Computed values

compound  case  method  remark  result
non-crystalline In-Zn oxide of metal composition In:Zn = 5:1  O atom (bonded to 3 In and 1 Zn; 2.85 Å from the defect) at interstitial H (charge -1; as H on metal; nearest metals In at 1.9 Å, In at 1.9 Å, In at 3.1 Å, In at 3.3 Å and Zn at 3.4 Å)  HSE06 on r2SCAN geometries  such values missed their lab check; a learned potential made the glass; usually not the lowest form at this charge  NQCC C_Q for ¹⁷O -1.91 MHz
amorphous indium gallium zinc oxide with an atomic ratio of In:Ga:Zn = 2:1:3  O atom (bonded to 2 In, 1 Ga and 1 Zn at 1.89 to 2.30 Å), pristine, quenched model 6  HSE06 on r2SCAN geometries  such values missed their lab check; a learned potential made the glass  NQCC C_Q for ¹⁷O -2.14 MHz
non-crystalline In-Zn oxide of metal composition In:Zn = 2:1  O atom (bonded to 2 In and 2 Zn; 2.79 Å from the defect) at an O vacancy (charge 0; the missing O was bonded to 3 In; nearest metals In at 1.6 Å, In at 2.0 Å, In at 2.1 Å, Zn at 3.6 Å and Zn at 3.6 Å)  r2SCAN meta-GGA  such values missed their lab check; a learned potential made the glass; the sign means little, as η is near 1  NQCC C_Q for ¹⁷O 1.84 MHz; quadrupole asymmetry parameter η 1
amorphous indium gallium zinc oxide with an atomic ratio of In:Ga:Zn = 3:1:2  O atom (bonded to 2 In and 2 Zn; 3.45 Å from the defect) at interstitial H (charge -1; as a hydroxyl; nearest metals Ga at 2.6 Å, In at 2.7 Å, In at 2.7 Å, Zn at 2.8 Å and Zn at 2.8 Å)  HSE06 on r2SCAN geometries  such values missed their lab check; a learned potential made the glass; metals trap two of the electrons, and in HSE06 such forms are almost never as stable as charge +1; includes a lasting rearrangement of the glass; the sign means little, as η is near 1  NQCC C_Q for ¹⁷O -2.83 MHz
amorphous indium gallium zinc oxide with an atomic ratio of In:Ga:Zn = 2:1:2  O atom (bonded to 1 Ga and 3 Zn at 1.88 to 2.06 Å), pristine, quenched model 5  r2SCAN meta-GGA  such values missed their lab check; a learned potential made the glass; the sign means little, as η is near 1  NQCC C_Q for ¹⁷O 3.04 MHz; quadrupole asymmetry parameter η 0.95
non-crystalline Ga-Zn oxide of metal composition Ga:Zn = 1:5  O atom (bonded to 1 Ga and 3 Zn; 3.19 Å from the defect) at interstitial H (charge -1; as a hydroxyl; nearest metals Zn at 2.4 Å, Zn at 2.4 Å, Zn at 2.5 Å, Ga at 2.6 Å and Zn at 2.8 Å)  HSE06 on r2SCAN geometries  such values missed their lab check; a learned potential made the glass; metals trap two of the electrons, and in HSE06 such forms are almost never as stable as charge +1; the sign means little, as η is near 1  NQCC C_Q for ¹⁷O 2.89 MHz
non-crystalline Ga-Zn oxide of metal composition Ga:Zn = 1:1  O atom (bonded to 1 Ga and 2 Zn at 1.83 to 1.99 Å) (the higher in coupling of 2 such), pristine, quenched model 7  r2SCAN meta-GGA  such values missed their lab check; a learned potential made the glass  NQCC C_Q for ¹⁷O 3.90 MHz; quadrupole asymmetry parameter η 0.28
amorphous indium gallium zinc oxide with an atomic ratio of In:Ga:Zn = 1:1:2  O atom (bonded to 1 In, 2 Ga and 1 Zn; 3.22 Å from the defect) at interstitial H (charge +1; as a hydroxyl; nearest metals Zn at 2.4 Å, In at 2.6 Å, In at 2.7 Å, Zn at 2.9 Å and Zn at 3.0 Å)  LAK on r2SCAN geometries  such values missed their lab check; a learned potential made the glass  NQCC C_Q for ¹⁷O 2.69 MHz